DFT (r2SCAN) predicts that the (11$\bar{2}$0) CsZnAs surface in P$\bar{6}$m2, No. 187 (thickness t = 8.4 Å) has a VBM depth below vacuum of 3.38 eV.
DFT (r2SCAN) gives Cr substituting for Y in AlB2-type YB2 in P6/mmm (1 in 8) an a-axis lattice constant of 3.251 angstrom, a unit-cell edge length c of 3.802 angstrom, an average distance from the dopant site to its 12 nearest neighbors of 2.604 angstrom and a relative change in volume per atom of -4.520 %.
SevenNet-l3i5 (machine-learned potential) predicts that Fe$_{2}$CoPt in I$\bar{4}$m2, No. 119 has a formation energy of -0.18 eV atom⁻¹.
optPBE-vdW predicts that Cd substituting for Zn in HfPdZn4 in P6/mmm (1 in 24) has a density of states within about 0.4 eV of the Fermi energy of 0.357 states/eV per atom.
PBEsol+SOC predicts that Ba2UMnS2O4 in I4/mmm has a directional harmonic mean hole mass ⟨1/m$_{h}$*⟩⁻¹ of 1.384 m_0, a largest atomic spin magnetic moment of 4.249 μB and a largest single-atom μ$_{orb}$ (magnitude) of 0.180 μB.
mBEEF predicts that SrCuSi$_{3}$ in I4mm, No. 107 has a density of states within about 0.4 eV of the Fermi energy of 0.198 states/eV per atom.
r²SCAN-L gives In2GaAl2As5 in C2 a directional harmonic mean hole mass ⟨1/m$_{h}$*⟩⁻¹ of 0.162 m_0.
PET-OMat-S (machine-learned potential) gives Ti2NbPt3 in Imma a Hill-averaged shear modulus G$_{H}$ of 87.29 GPa, a polycrystalline Young's modulus (Hill) of 228.2 GPa, a ν (Hill average) of 0.307, a longitudinal acoustic velocity (polycrystalline average) of 4.818 km/s, an isotropic aggregate V$_{S}$ of 2.541 km/s and an elastic-constant Debye temperature T$_{D}$ of 336.8 K.